DFT results

TiSi2 (space group Fddd), C migration by the interstitial mechanism, with a the shortest axis and c the longest, in the fastest direction, along [100] by RPBE + harmonic transition-state theory on rescaled r2SCAN geometries and vibrations (remark: not checked against measurements; the barrier for three-dimensional diffusion is at rougher settings) → log10 of the diffusivity in m²/s (100 °C) -18.6, log10 of the diffusivity in m²/s (400 °C) -13.2, log10 of the diffusivity in m²/s (800 °C) -10.7, activation energy of diffusion (Arrhenius slope at 400 °C) 0.90 eV, log10 of the diffusion prefactor D0 in m²/s (400 °C) -6.5
Si(OEt)4 adsorbed on bare InP(110), coverage 0.68 per nm², intact by RPBE-D3//r2SCAN+rVV10 (remark: the same calculation in r2SCAN+rVV10 missed its lab check) → adsorption energy (negative if bound) -1.01 eV